{"formula": "tetragonal Ni4BC", "sg": "I422, No. 97", "xc": "r²SCAN", "mean atomic volume [Å^3/atom]": 8.5}
{"formula": "Ba2MgSeO6", "sg": "Fm-3m", "case": "neutral H interstitial, 40-atom cell", "xc": "r²SCAN+D3(BJ)", "calculated largest spacing between adjacent energy levels near the Fermi level [eV]": 1.607, "calculated energy gap between occupied and unoccupied states [eV]": 0.098}
{"formula": "monoclinic NbWSnS6", "sg": "Cm, No. 8", "case": "isolated sheet, 1-layer-thick film", "xc": "r²SCAN+D3(BJ)", "electronic DOS in a window of about ±0.2 eV centered on the Fermi energy [states/eV per atom]": 0.359}
{"formula": "Ga5NP4", "sg": "Imm2", "case": "(100) surface, 7.4 Å film", "xc": "PET-OMAD-S (machine-learned potential)", "surface energy γ [J/m^2]": 0.80}
{"formula": "CsAgPbF6", "sg": "P312", "xc": "GAM", "bulk modulus [GPa]": 19}
{"formula": "anti-PbCl2-type cesium sulfide", "case": "neutral interstitial krypton atom, in the cesium-rich limit, using a cell of 48 atoms", "xc": "HSE06", "remark": "doubtful: it includes the strain energy of another functional's geometry", "energy of formation [eV]": 1.47}
{"formula": "Ta4SnC2As", "sg": "P-6m2", "case": "(11-20) surface, 6.5 Å film", "xc": "PET-MAD-S 1.6 (machine-learned potential)", "surface energy γ [J/m^2]": 2.31}
{"formula": "MgY2Pd3Al4", "sg": "P-4m2", "xc": "r²SCAN+SOC", "electronic DOS in a window of about ±0.4 eV centered on the Fermi energy [states/eV per atom]": 0.545}
{"formula": "CaTeMoO6", "sg": "P-421m", "xc": "DD-r²SCANH", "calculated energy band gap [eV]": 5.07}
{"formula": "tetragonal KLaTi2O6", "sg": "P4/mmm, No. 123", "xc": "HSE06", "calculated largest spacing between adjacent energy levels near the Fermi level [eV]": 3.318, "calculated energy gap between occupied and unoccupied states [eV]": 3.318}
{"formula": "monoclinic tungsten diarsenide (WAs2)", "sg": "C2/m, No. 12", "case": "bismuth-on-arsenic substitution (8-fold site), substitution level 1/24", "xc": "r²SCAN", "a-axis length [Å]": 9.152, "cell parameter along the b axis [Å]": 3.374, "c lattice constant [Å]": 7.739, "mean dopant-site bond length (CN = 8) [Å]": 2.915, "relative change in volume per atom [%]": 1.697}
{"formula": "orthorhombic ZrIr2Si", "sg": "Cmcm, No. 63", "case": "(001) surface, 6.9 Å thick film", "xc": "r²SCAN+SOC", "electronic DOS in a window of about ±0.2 eV centered on the Fermi energy [states/eV per atom]": 0.651}